First-principles data

crystal	space group	system	functional	strain energy E<sub>s</sub> [meV/atom]	avg. in-plane stress (+ = tension) [GPa]
6H-silicon carbide	P6<sub>3</sub>mc	(10-10)-plane biaxial strain: +1%, cell clamped out of plane	GGA-PBEsol	3.655	5.551